DFT results

RuNi$_2$Li$_3$O$_6$ (space group No. 12)
functional: r2SCAN meta-GGA
remark: the magnetic order is undecided
largest local moment: 1.54 μ_B
μ$_{0M}$: 0.00 T
ferromagnetic stabilization energy relative to the lowest competing magnetic order: -39 meV per magnetic atom

Co$_{16}$W$_6$Si$_7$ (space group No. 225)
functional: r2SCAN meta-GGA
density of states at the Fermi level: 0.77 per eV per atom

EuIr3B (space group Fd-3m)
functional: r2SCAN meta-GGA
volumetric mass density: 14.08 g/cc
ΔE vs. competing phases: 563 meV/atom
E$_{coh}$: 5.97 eV atom⁻¹
density of states at the Fermi level: 0.94 per eV per atom

SnTl$_2$F$_6$ (space group No. 164)
functional: r2SCAN+rVV10
volumetric mass density: 7.27 g/cc
ΔE vs. competing phases: -67 meV/atom
E$_{coh}$: 3.99 eV atom⁻¹

HfThN$_2$H$_2$ (space group No. 122)
functional: r2SCANh
atomic volume: 12.2 Å³ per atom

MnSc$_2$H$_6$ (space group No. 225)
functional: r2SCAN meta-GGA
volumetric mass density: 3.65 g/cc
E$_{coh}$: 3.34 eV atom⁻¹
density of states at the Fermi level: 0.354 per eV per atom

Zr2CP (space group P63/mmc)
functional: r2SCAN meta-GGA
net magnetization: 0.00 Bohr magnetons per atom

LaNiP (space group P-6m2)
functional: r2SCAN meta-GGA
atomic volume: 19.2 Å³ per atom

Rb$_2$MgC$_2$O$_6$ (space group No. 166)
functional: r2SCAN+rVV10
net magnetization: 0.00 Bohr magnetons per atom

BeKPO$_4$ (space group No. 33)
functional: an optimally tuned hybrid
calculated energy band gap: 9.42 eV

Sm$_4$Ra$_3$O$_9$ (space group No. 155)
functional: r2SCAN meta-GGA
volumetric mass density: 7.88 g/cc
ΔE vs. competing phases: 11 meV/atom

Ni$_4$MnLa (space group No. 216)
functional: r2SCAN meta-GGA
volumetric mass density: 8.21 g/cc
ΔE vs. competing phases: 76 meV/atom
E$_{coh}$: 4.49 eV atom⁻¹
density of states at the Fermi level: 0.82 per eV per atom

Co$_2$BaO$_3$ (space group No. 44)
functional: r2SCAN+U+rVV10
calculated minimum direct band gap: 2.16 eV

Cu2MgO4 (space group I41/a)
functional: r2SCAN+rVV10
atomic volume: 9.5 Å³ per atom

BaTiF5 (space group Imma)
functional: r2SCAN+U
largest local moment: 0.70 μ_B
μ$_{0M}$: 0.00 T
ferromagnetic stabilization energy relative to the lowest competing magnetic order: -2 meV per magnetic atom

TaKTeO$_6$ (space group No. 74)
functional: r2SCANh
atomic volume: 14.9 Å³ per atom